Simulation summary

We ran HSE06 on SnSiO4 [#82] and found that its lattice constant a is 5.315 Å, its lattice constant c is 7.833 Å, its density is 3.164 g/cm³, its mean distance to the nearest neighbour is 1.672 Å, its shortest distance from O to its first shell of neighbours is 1.621 Å and its longest distance from O to its first shell of neighbours is 1.621 Å.